Simulation summary

Task: estimate the DFT (PBE) result for Sn₄Pt₄Fe₈Si (I4/m).
Answer: largest spin moment on one atom 2.420 μB